DFT results

Crystal; Symmetry; Case; Functional; Remark; Energy relative to the Cmm2 order [meV/atom]
Ga2In2P3As; Cc; -; DFT (PBEsol); -; 6.287
Li3NbS2Se2; Cc; -; PBE0; doubtful: it includes the strain energy of another functional's geometry; 0.985
In2Ga2PAs3; Cmm2; ordered P1 structure with 67% unlike-atom pairs; r2SCAN meta-GGA; -; 0.000
InGa3P2Sb2; I-4m2; -; WC; doubtful: it includes the strain energy of another functional's geometry; 12.40
V2MoO8; P1; Cm atomic arrangement; MACE-MPA-0 (machine-learned potential); doubtful: a label or description may not fit the structure that was computed; 33.89
Cu3VSe2Te2; R3m; -; PBEsol0; doubtful: it includes the strain energy of another functional's geometry; 4.295